| crystal | system | functional | remark | result |
|---|---|---|---|---|
| amorphous SiO2 with 4.1 OH per nm² | reaction O-H* + SiHCl3 → O-SiHCl2* + HCl, 1.45 nm² cell | r2SCAN+rVV10 | one patch of a glass that a learned potential made; the reference surface relaxed to a lower form; the slab has a lower form | Bader charge of the reacting O atom at the transition state -1.58 e; Bader charge of the reacting H atom at the transition state 0.69 e; Bader charge of the reacting Si atom at the transition state 3.01 e; Bader charge of the reacting Cl atom at the transition state -0.74 e |
| amorphous Al2O3 with 7.2 OH/nm² | reaction O-H* + MoCl5 → O-MoCl4* + HCl at a full inhibitor layer of methanethiol (bound by MeSH + OH* → CH3S* + H2O; 4.5 per nm²), 1.11 nm² cell | r2SCAN+rVV10 | one patch of a glass that a learned potential made; the slab has a lower form | Bader charge of the reacting O atom at the transition state -1.21 e; Bader charge of the reacting H atom at the transition state 0.49 e; Bader charge of the reacting Mo atom at the transition state 2.10 e; Bader charge of the reacting Cl atom at the transition state -0.51 e |
| amorphous HfO2 with 6.7 OH/nm² | reaction O-H* + HfCl4 → O-HfCl3* + HCl at a full inhibitor layer of ethanol (bound by EtOH + OH* → C2H5O* + H2O; 5.9 per nm²), 1.19 nm² cell | r2SCAN+rVV10 | one patch of a glass that a learned potential made | Bader charge of the reacting O atom at the transition state -1.33 e; Bader charge of the reacting H atom at the transition state 0.47 e; Bader charge of the reacting Hf atom at the transition state 2.58 e; Bader charge of the reacting Cl atom at the transition state -0.59 e |
| Cu2O(100) with a bridging OH density of 5.6 nm⁻², as a model of the native oxide on Cu | reaction Mo(cht)(CO)3 → Mo(cht)(CO)2* + CO (Mo(cht)(CO)3 = tricarbonyl(cycloheptatriene)molybdenum), 1.43 nm² cell | r2SCAN+rVV10 | - | Bader charge of the reacting O atom at the transition state -1.19 e; Bader charge of the reacting Mo atom at the transition state 1.43 e; Bader charge of the reacting C atom at the transition state 0.94 e |
| amorphous TiO2 with 4.1 OH/nm² | reaction O-[C3H9Si]* + Ti(NMe2)4 → O-Ti(NMe2)3* + [C3H9Si]NMe2 (Ti(NMe2)4 = tetrakis(dimethylamido)titanium) at a full inhibitor layer of (dimethylamino)trimethylsilane (bound by SiMe3(NMe2) + H* → SiC3H9* + C2H7N; 3.4 per nm²), 1.46 nm² cell | r2SCAN+rVV10 | an unconfirmed saddle; one patch of a glass that a learned potential made | Bader charge of the reacting O atom at the transition state -1.32 e; Bader charge of the reacting Si atom at the transition state 3.01 e; Bader charge of the reacting Ti atom at the transition state 2.06 e; Bader charge of the reacting N atom at the transition state -1.32 e |